MgYAu4Zn2, thin film exposing the (11-20) face, thickness of about 9 Å, with substitution of the outermost Au by Cu; DFT (PBEsol); mean distance to the nearest neighbour 2.581 Å; height between the outermost atoms 7.425 Å; distance from a replaced site to the nearest atom of the rest of the film 2.433 Å
YInSe3 (space group #156), neutral Se monovacancy (V_Se) (next to 1 In), relative to the pure elements, supercell of 35 atoms; rVV10; formation energy 1.81 eV
TiV2 (space group #139), (1 1 0) surface, d_slab = 4.3 Å; r2SCAN+D3(BJ)-ATM; density of states within about 0.2 eV of the Fermi level 1.736 states/eV per atom
TaRuPt2 (space group #123), W substitutional on Ta (W_Ta), 1 out of 8; DFT (PBEsol); density of states within about 0.4 eV of the Fermi level 0.528 states/eV per atom
ferrosoferric oxide (Fe3O4) (space group #38), Al substitutional on Fe (Al_Fe) (site 1 of 2), 1 out of 18; r2SCAN+rVV10; density of states within about 0.4 eV of the Fermi level 0.251 states/eV per atom; spin polarisation near the Fermi level -13.72 %; net spin moment of the cell 4.928 μB; largest spin moment on one atom 3.823 μB
ordered ScZr1.5Ti1.5P2 (space group #25); HSE06 hybrid DFT; density of states within about 0.4 eV of the Fermi level 0.535 states/eV per atom
ordered Mg0.125Zn0.875S0.625Te0.375 (space group #8), As substitutional on S (As_S) (site 4 of 5), 1 out of 10; HSE06 hybrid DFT; computed widest gap near the Fermi level 1.752 eV; computed gap between filled and empty levels 0.000 eV
Sr2In3 (space group #43), (1 0 0) surface, d_slab = 11.3 Å; HSE06 hybrid DFT; density of states within about 0.2 eV of the Fermi level 0.519 states/eV per atom
FrKScAgCl6 (space group #216); MS1 (remark: doubtful: the cell and its end members may not have kept one structure); energy of mixing from Fr2ScAgCl6 and K2ScAgCl6 in the Fm-3m structure 2.946 meV/atom
Ba3Sr3Ir3Al2Ga (space group Cm); r2SCAN meta-GGA; formation energy -0.48 eV per atom
Ca2Pd2Ga (space group #15), (1 0 0) surface, d_slab = 4.8 Å; HSE06 hybrid DFT; work function 2.90 eV
W2VReS8 (space group #25); r2SCAN+D3(BJ); lattice constant a 3.140 Å; lattice constant b 12.33 Å; lattice constant c 5.448 Å